compound; symmetry; system; theory; remark; result
decomposition of HCl* to Cl* and H* on the (110) surface of Mo₃Si, Si-terminated and precovered with 8.9 Cl per nm²; -; in-plane cell area 1.35 nm²; optB88-vdW//rev-vdW-DF2; "not checked against measurements; the layer rearranges into a higher form than its reference, and a lower one may exist"; energy change of the surface reaction, each species adsorbed on its own 0.25 eV
reaction Si3H8* → SiH3SiH2* + SiH3* on Si-terminated IrSi(011) (axes b < a < c) precovered with 8.9 Cl per nm²; -; in-plane cell area 1.57 nm²; rev-vdW-DF2; "this method missed its lab check on clean surfaces' barriers; only an estimate, as no saddle converged"; "E_a from the adsorbed reactant 2.72 eV; reverse activation energy relative to the separately adsorbed products 4.91 eV; E_TS relative to the gas-phase reactant 2.32 eV"
amorphous GaZnO_x (Ga/Zn = 2/1); -; "Zn atom (bonded to 4 O; 2.78 Å from the defect) at interstitial H (charge -1; as a hydroxyl; nearest metals Ga at 2.3 Å, Zn at 2.5 Å, Ga at 2.7 Å, Zn at 2.8 Å and Ga at 2.9 Å)"; HSE06 on r2SCAN geometries; "such values missed their lab check; a learned potential made the glass; metals trap two of the electrons"; electric quadrupole interaction constant C_Q(⁶⁷Zn) 31.3 MHz
reaction Ir(hfac)(CO)2* → Ir(CO)2* + hfac* on Ir(111) precovered with 6.2 CH3 per nm²; -; 1.61 nm² cell, hfac: hexafluoroacetylacetonate; r2SCAN+rVV10//rev-vdW-DF2; "the same calculation in rev-vdW-DF2 missed its lab check on clean surfaces' barriers; the barrier may be too high, as the path starts above the reactants' lowest state"; "E_a from the adsorbed reactant 1.90 eV; E_TS relative to the gas-phase reactant -0.54 eV"
ZrN; Fm-3m; S migration by the interstitial mechanism, at rest S takes a site of N and pushes that atom out, under 1 bar of S2, as if the solution stayed dilute and no compound formed; r2SCAN+rVV10 + harmonic transition-state theory on rescaled r2SCAN geometries and vibrations; "not checked against measurements; the lowest interstitial has a host atom off its site, which may take a high barrier to reach; in the undisturbed crystal it would dissolve less, bind to vacancies much more strongly and perhaps move faster; the small cell strains the interstitial, raising its energy; the small cell strains the saddle, raising its energy; a lower path may have been missed"; "common logarithm of the permeability coefficient in atoms per metre per second at 100 °C -88.3; common logarithm of the permeability coefficient in atoms per metre per second at 400 °C -41.2; common logarithm of the permeability coefficient in atoms per metre per second at 800 °C -19.4"
non-crystalline SiOCN with 11 atom % H (represented by Si₄₀O₄₀N₁₈C₁₀H₁₄); -; reaction Si-O + H2S → Si-SH + H-O of one molecule with one Si-O bond, for one representative 1.62 Å Si–O bond, attacked Si coordinated by 3 O and 1 N, leaving O by 2 Si, Si–O–Si angle 120°; transition-state theory on r2SCAN+rVV10; "not checked against measurements; the glass is a bond-switching model; the attacked bond doesn't fully break; no tunnelling or back reaction"; log10 prefactor (s⁻¹, incl. ZPE term, 900 °C) 11.1
cyclo[C(CH3)CH2CH2CH2CH] adsorbed on Al-terminated D023-ZrAl3(110); -; -; optB88-vdW//rev-vdW-DF2; the same calculation in rev-vdW-DF2 missed its lab check on binding energies; "harmonic-oscillator adsorption free energy at 10 Pa, 200 °C 0.37 eV; harmonic-oscillator adsorption free energy at 10 Pa, 300 °C 0.65 eV; harmonic-oscillator adsorption free energy at 10 Pa, 400 °C 0.92 eV"
bare Si0.5Ge0.5(100), with buckled dimers (p(2×2)); -; Si atom (bonded to 2 N and 2 C) of intact adsorbed SiMe2(NMe2)2, coverage 0.82 per nm²; PBEsol ΔSCF on r2SCAN+rVV10 geometries; "its lab check passed, but had no case like this; one random arrangement of the alloy; at best metastable, as a reacted form is lower"; "Si 2p3/2 binding energy (referenced to the vacuum level of the adsorbate-free surface, calibrated to one measured line) 106.64 eV; Si 2p3/2 core-level shift with respect to the substrate line 2.35 eV"
TiSi; Pnma, orthorhombic; Fe substitutional on Ti (Fe_{Ti}), Δμ_i ≤ 0 and vacancy E_f ≥ 0 as the only bounds on the rich limits, no limits from other compounds; RPBE on r2SCAN geometries; not checked against measurements; "dissolution energy of Fe from bulk Fe (Ti-rich) 2.06 eV; dissolution energy of Fe from bulk Fe (Si-rich) 0.59 eV"
cubic BAs; F-43m; Au migration by the interstitial mechanism, path: the lowest for long-range travel, charge +1; DFT-HSE06; not checked against measurements; "migration energy barrier 0.76 eV; migration volume (positive if pressure raises the barrier) 4.8 Å^3; dE_m/dε for in-plane biaxial strain, (001) plane (ε > 0 in tension, min. over orientations) -99 meV/%; highest slope of migration energy vs. tensile biaxial strain in the (001) plane among hop orientations -1 meV/%; min. dE_m/dε over orientations (uniaxial stress ∥ [110], tensile ε > 0) -115 meV/%; maximum strain derivative of the migration barrier over orientations, uniaxial stress along [110] (tensile strain positive) 115 meV/%"
4H-SiC; -; complex formed by a Be substitutional on Si and a Cl substitutional on C (Be_{Si}–Cl_{C}), charge-state-specific ground-state geometry; DFT-HSE06; not checked against measurements; "ΔE^f (q = 0, hydrostatic, ΔV/V_0 = -1.5%) 175 meV; ΔE^f (q = 0, hydrostatic, ΔV/V_0 = +1.5%) -177 meV; formation enthalpy change of the defect in charge state 0 with -2% equibiaxial strain in the (001) plane 408 meV; formation enthalpy change of the defect in charge state 0 with +2% equibiaxial strain in the (001) plane -477 meV; formation energy at -1% strain under [100] uniaxial stress relative to the unstrained crystal, charge state 0, energetically most favourable orientation 69 meV; formation energy at +1% strain under [100] uniaxial stress relative to the unstrained crystal, charge state 0, energetically most favourable orientation -104 meV"
Mg diffusing along the (11-21)[1-100] STGB of hcp Ru; -; -; DFT-PBEsol; the same calculation in r2SCAN missed its lab check; "relative energy of substitutional Mg, referenced to the most stable Mg state there 0.00 eV; relative stability of the Mg_Ru–V_Ru pair (energy above the most stable Mg state there) 1.78 eV"
Na at the Cu(111)/Ru(0001) coincidence interface; -; one solute per 0.72 nm² of interface, lattice-matched at 13:12 surface cells with a 16.1° twist, mismatch strain of -2.7% and -2.7% taken up by Ru; DFT-r2SCAN; "this method missed its lab check; an idealized interface, with no sites tried inside the Ru; the conductor would break within itself first"; "change in ideal work of separation per segregant atom, Rice-Wang thermodynamic model, segregant on the Ru fracture surface (negative if embrittling) -2.58 eV; change in work of separation per unit area (solute on the Ru fracture surface) -0.57 J m-2"
monoclinic Ga₂O₃; -; complex formed by a Be substitutional on Ga and a Fe substitutional on Ga (Be_{Ga}–Fe_{Ga}), charge -1, spin 5/2, on the Ga site with 4 O at a mean 1.84 Å and the Ga site with 6 O at a mean 2.00 Å, about C1 symmetry, nucleus: Fe with 6 O at 1.91 to 2.26 Å, part of the defect and with the most spin; DFT-HSE06; -; "net unpaired spin inside the atomic Voronoi polyhedron 4.289 electrons; atomic s spin population ρ_s (PAW sphere) 0.013 electrons; integrated p spin density inside the atomic PAW sphere 0.027 electrons; d contribution to the site's PAW-sphere spin magnetisation 4.207 electrons"
gaseous SiH(NMe2)3; -; name: tris(dimethylamino)silane (3DMAS); binary-encounter-Bethe (BEB) theory on G0W0 levels//ωB97X-D3(BJ); not checked against measurements; electron kinetic energy at the ionisation cross-section peak (E_peak) 72 eV
H-covered GaN(0001); -; "band of the Ga-H stretch of GaH bonded to three N (2 modes per cell) at the reacting site before the step H* + H* → H2(g) (at two neighbouring top atoms (Ga-H and Ga-H); with H on three top atoms in four), in-plane cell area of 1.0 nm²"; rev-vdW-DF2; -; intensity-weighted band centre (harmonic) 1932 cm^-1
2H-AlN; -; Cl substitutional on N (Cl_{N}), total magnetic moment 0 μB for q = +2 and 1 μB for q = +1; HSE06 + one-dimensional multiphonon theory; "from an extrapolated curve; near or past the s-wave limit, so it only shows fast capture; such values missed their lab check badly, and real capture can be far faster"; "direct nonradiative multiphonon electron capture cross section at T = 300 K, initial charge state +2 3.1e-12 cm²; direct nonradiative multiphonon electron capture cross section at T = 150 K, initial charge state +2 6.6e-12 cm²; direct nonradiative multiphonon electron capture cross section at T = 450 K, initial charge state +2 1.9e-12 cm²; C_n (300 K, direct multiphonon capture, defect charge q = +2 before capture) 6.6e-05 cm³/s; apparent activation energy for thermally activated electron capture, from σ_n(T) near 300 K, capture at charge +2 -0.03 eV"
WBr₅(ads) → WBr₄(ads) + Br(ads) on WSi₂(112) (tetragonal, Si termination, Cl precoverage 6.4 nm⁻²); -; in-plane cell area 1.24 nm²; optB88-vdW//rev-vdW-DF2; "the same calculation in rev-vdW-DF2 missed its lab check on clean surfaces' barriers; the layer has a lower arrangement that the search missed; the surface itself rearranges; the layer rearranges into a higher form than its reference, and a lower one may exist; may include a further rebuilding of the surface; it binds differently on the clean surface"; transition-state energy relative to that on the clean surface, both referenced to the gas phase 2.59 eV
gas-phase ligand exchange Co(Me-amd)2 + SiH2Cl2 → Co(Me-amd)Cl + SiH2ClN(C(CH3)(NCH3))(CH3); -; Me-amd: N,N'-dimethylacetamidinate; r2SCAN-D4 on a saddle from the learned potential OrbMol-v2; "not checked against measurements; DFT didn't confirm this saddle"; transition-state electronic energy relative to the separated reactants (quartet path, step 1 of 2) -22.5 kJ/mol
amorphous GaZnO_x (Ga/Zn = 1/5); -; O atom (bonded to 1 Ga and 3 Zn at 1.86 to 2.16 Å), defect-free, melt-quenched sample 3; LAK on r2SCAN geometries; "such values missed their lab check; a learned potential made the glass"; ¹⁷O QCC (C_Q) -3.30 MHz
transition state for diffusion of H into the Ni-terminated δ-Ni2Si(100) surface; -; axes b < a < c, the most weakly bound atom of an adsorbed layer of 9.6 H atoms/nm² (5 per cell), with the others left on the surface, between its most stable site on the surface and that up to 2.15 Å deep; rev-vdW-DF2; -; "vertical position of H above the clean surface's outermost atoms -0.75 Å; minimum H–Ni interatomic distance 1.54 Å; minimum H–Si interatomic distance 1.82 Å; distance from H to its nearest H neighbor in the adlayer 2.37 Å; AIM atomic charge q_H -0.28 e"
body-centered cubic W; -; Vac_{W}-mediated Pd_{W} diffusion, path: the lowest for long-range travel; DFT-PBEsol; this method missed its lab check; "minimum eigenvalue of ΔP_ij = P_ij(saddle) − ⟨P_ij(ground state)⟩, averaged over orientations, P being the elastic dipole tensor (positive for expansion) -4.4 eV; second-largest eigenvalue of the migration dipole tensor P_sad − ⟨P_gs⟩, ground state averaged over its orientations, positive sign for dilation 3.4 eV; max. principal value of the migration dipole tensor, transition state minus orientational average of the ground state (> 0 for expansion) 5.9 eV"
zinc-blende GaAs; F-43m; Si on As's site next to Si on As's site, charge 0, atom: As with 4 Ga at 2.43 to 2.47 Å, 4.0 Å from the defect; r2SCAN ΔSCF; "such values missed their lab check; the ground state's spin is unsure; one k-point can split like atoms by about 0.3 eV"; initial-state component of the arsenic 3d XPS chemical shift, referenced to the defect-free host -0.18 eV
gas-phase dissociation Y(NH2)(NEtMe)2⁻ → Y(NEtMe)2⁻ + NH2; -; -; ωB97M-V//ωB97X-D3(BJ); not checked against measurements; ΔE of dissociation at 0 K 3.75 eV
OsAl; Pm-3m, cubic; vacancy-mediated migration of Ga, at an Al lattice site with a paired Al vacancy, rich limits bounded by the pure elements or by spontaneously forming vacancies, no competing compounds included; optB86b-vdW on r2SCAN geometries; "the same calculation in r2SCAN missed its lab check; an upper bound; diffusion in real samples may be far faster"; "activation energy of diffusion with equilibrium vacancies, Os-rich 5.65 eV; activation energy of diffusion with equilibrium vacancies, Al-rich 6.39 eV"
cubic Y₂O₃; Ia-3, cubic; Ca substitutional on Y (Ca_{Y}), charge 0, spin 1/2, on the Y site with 6 O at a mean 2.28 Å, about C1 symmetry, nucleus: O with 4 Y at 2.22 to 2.37 Å, 2.99 Å from the atom with the most spin; DFT-HSE06; a lower, rearranged state exists; "¹⁷O A-tensor eigenvalue of smallest magnitude 0.21 MHz; ¹⁷O HFC principal value A_ii (second largest in magnitude) 0.39 MHz; principal component of A(¹⁷O) with the largest absolute value -19.3 MHz; A_iso^core(¹⁷O) 5.42 MHz"
glassy Si₂N₂O; -; reaction Si-O + CH3OH → Si-OCH3 + H-O of one molecule with one Si-O bond, for one representative 1.64 Å Si–O bond, attacked Si coordinated by 1 O and 3 N, leaving O by 2 Si, Si–O–Si angle 114°; r2SCAN+rVV10; "barely checked against measurements; a learned potential made the glass; probably about 0.2 eV too low, to judge by coupled cluster on molecules; the attacked bond doesn't fully break; a higher saddle may lie on the way"; ΔE‡ (relative to the separated gas molecule and glass) 3.27 eV
amorphous InGaO_x (In/Ga = 2/1); -; "O atom (bonded to 2 In and 1 Ga; 2.57 Å from the defect) at interstitial H (charge +1; as a hydroxyl; nearest metals Ga at 2.4 Å, In at 2.6 Å, Ga at 2.9 Å, In at 2.9 Å and In at 3.1 Å)"; HSE06 on r2SCAN geometries; "such values missed their lab check; a learned potential made the glass"; ¹⁷O QCC (C_Q) 4.52 MHz
Ti; P6₃/mmc, hexagonal; unsupported (0001) film with a thickness of 0.7 nm, made, number of atomic layers: 3, T: 300 K, transport axis: [1-100]; PBEsol on rescaled r2SCAN geometries; "not checked against measurements; functionals differ widely on its moments"; "ballistic-limit G/W (chemical potential shift Δμ = -0.2 eV) 9.13 G₀/nm; ballistic-limit G/W (chemical potential shift Δμ = -0.1 eV) 9.09 G₀/nm; ballistic-limit G/W (chemical potential shift Δμ = +0.1 eV) 11.0 G₀/nm; ballistic-limit G/W (chemical potential shift Δμ = +0.2 eV) 11.1 G₀/nm"
vacant N site close to the coherent, pseudomorphic Al₀.₅Ga₀.₅N/GaN(0001) interface; -; in GaN, 3.6 Å from interface 2 (GaN (000-1), N face, against Al₀.₅Ga₀.₅N), 4 Ga neighbours; DFT-r2SCAN; "one site in one model; the same calculation in HSE06 missed its lab check"; "Hubbard U of the defect level, U_eff, with q = +2 as the middle charge state -0.06 eV; Hubbard U of the defect level, U_eff, with q = +1 as the middle charge state 2.55 eV; Hubbard U of the defect level, U_eff, with q = 0 as the middle charge state 0.16 eV"
wurtzite ZnO; -; complex formed by a Ga substitutional on Zn and a Zn vacancy defect (Ga_{Zn}–Vac_{Zn}), total magnetic moment 2 μB for q = +1 and 1 μB for q = 0; DFT-HSE06; -; "(+/0) CTL above the VBM 0.44 eV; (+/0) CTL below the CBM 2.10 eV"
α-cristobalite SiO₂ (101) with silanol number α_OH = 4.9 nm⁻² (single silanols); -; "S atom (in a molecule with no bond to the surface; bonded to 2 C; accepting an H bond from O) of intact adsorbed Et2S, coverage = 0.61/nm2"; r2SCAN ΔSCF on r2SCAN+rVV10 geometries; not checked against measurements; "core-level S 2p3/2 binding-energy shift (relative to S bonded to 2 C in gaseous Et2S) 0.07 eV; initial-state part of the S 2p3/2 shift (relative to S bonded to 2 C in gaseous Et2S) 0.84 eV; final-state (screening) part of the S 2p3/2 shift (relative to S bonded to 2 C in gaseous Et2S) -0.77 eV"